Calculations on the reaction NH2* + H* → NH3(g) (recombinative desorption) at two neighbouring top atoms (B-NH2 and Ga-H) on GaN(0001) surface with spectator H adatoms away from the reaction site (θ_H = 0.75 ML, cell area 1.05 nm²) with r2SCAN+rVV10 (remark: the reference surface relaxed to a lower form) yield a net charge of the reacting Ga atom from Bader analysis of the transition state of 0.96 e, a net charge of the reacting B atom from Bader analysis of the transition state of 2.24 e, a net charge of the reacting H atom from Bader analysis of the transition state of 0.09 e and a net charge of the reacting N atom from Bader analysis of the transition state of -1.35 e. Calculations on the reaction Mg(C5H5)2(g) → MgC5H5* + C5H5* (dissociative adsorption; MgC5H5 goes to the N atom and C5H5 to the Ga atom) at two top atoms that surface each other across a trough (bare Ga and bare N) on GaN(10-10) clean surface (periodic surface cell, 1.32 nm²) with r2SCAN+rVV10 (remark: crowded by its periodic images; the saddle covers only a later part of the step) yield a net charge of the reacting Ga atom from Bader analysis of the transition state of 1.60 e, a net charge of the reacting N atom from Bader analysis of the transition state of -1.77 e and a net charge of the reacting Mg atom from Bader analysis of the transition state of 1.71 e. Calculations on the reaction [C6H6N]* + HfCl4 → Cl* + [C6H6N]HfCl3 at a full inhibitor layer of aniline (bound by aniline + OH* → C6H6N* + H2O; 4.3 per nm²) on a-InGaZnO4 (6.9 OH/nm²) (simulation cell cross-section 1.16 nm²) with r2SCAN+rVV10 (remark: one patch of a glass that a learned potential made; the slab has a lower form) yield a q_B(reacting Ga, TS) from Bader charge analysis of 1.88 e, a q_B(reacting N, TS) from Bader charge analysis of -1.26 e, a q_B(reacting Hf, TS) from Bader charge analysis of 2.42 e and a q_B(reacting Cl, TS) from Bader charge analysis of -0.67 e. With r2SCAN+rVV10, we obtain for the reaction SiMe3(NMe2) → SiMe3* + NMe2* (dissociative adsorption) on bare (010) surface of β-Ga2O3 (periodic surface cell, 1.37 nm²) a net charge of the reacting Ga atom from Bader analysis of the transition state of 1.88 e, a net charge of the reacting O atom from Bader analysis of the transition state of -1.48 e, a net charge of the reacting Si atom from Bader analysis of the transition state of 2.95 e and a net charge of the reacting N atom from Bader analysis of the transition state of -1.26 e. Calculations on the reaction PH3(g) → PH2* + H* (dissociative adsorption; PH2 goes to the Ga atom and H to the As atom) at two top atoms that surface each other across a trough (bare Ga and bare As) on GaAs(110) clean surface (periodic surface cell, 1.35 nm²) with r2SCAN+rVV10 yield a net charge of the reacting Ga atom from Bader analysis of the transition state of 0.75 e, a net charge of the reacting As atom from Bader analysis of the transition state of -0.55 e, a net charge of the reacting P atom from Bader analysis of the transition state of 0.77 e and a net charge of the reacting H atom from Bader analysis of the transition state of 0.02 e. Calculations on the reaction O-GaEt2* + H2O → O-GaEt(OH)* + C2H6 (co-reactant's ligand exchange; following O-H* + GaEt3 → O-GaEt2* + C2H6; the grafted Ga is bonded to one O and one OH of the surface) on α-cristobalite SiO2(101) with 4.9 single silanols per nm² (1.63 nm² cell) with r2SCAN+rVV10 yield a net charge of the reacting Ga atom from Bader analysis of the transition state of 1.65 e and a net charge of the reacting C atom from Bader analysis of the transition state of -0.45 e. Calculations on the reaction PH3(g) → PH2* + H* (dissociative adsorption; PH2 goes to the Ga atom and H to the P atom) at two bonded surface atoms (bare Ga and bare P) on In0.5Ga0.5P(110) clean surface (periodic surface cell, 1.36 nm²) with r2SCAN+rVV10 (remark: one random arrangement of the alloy) yield a net charge of the reacting Ga atom from Bader analysis of the transition state of 0.87 e and a net charge of the reacting H atom from Bader analysis of the transition state of 0.04 e. With r2SCAN+rVV10, we obtain for the reaction NH3(g) + CH3* → NH2* + CH4(g) (exchange with a surface group; the molecule's H atom bonds to the surface group's C atom, and the rest of the molecule stays on the surface) at a surface Ga atom on (0001) surface of GaN with hydrogen coverage outside the reaction site and a single indium atom in the nearest like top-layer position not bonded to that site (75% H coverage of the top-layer atoms, H bonded to a neighbouring Ga, lateral cell area 1.05 nm²) a net charge of the reacting Ga atom from Bader analysis of the transition state of 1.64 e, a net charge of the reacting C atom from Bader analysis of the transition state of -0.43 e, a net charge of the reacting N atom from Bader analysis of the transition state of -1.26 e and a net charge of the reacting H atom from Bader analysis of the transition state of 0.33 e. With r2SCAN+rVV10, we obtain for the reaction NH3(g) → NH2* + H* (dissociative adsorption; NH2 goes to the Ga atom and H to the N atom) at two bonded surface atoms (bare Ga and bare N) on Al0.5Ga0.5N(10-10) clean surface (periodic surface cell, 1.27 nm²) (remark: one random arrangement of the alloy) a net charge of the reacting Ga atom from Bader analysis of the transition state of 1.68 e and a net charge of the reacting H atom from Bader analysis of the transition state of 0.49 e.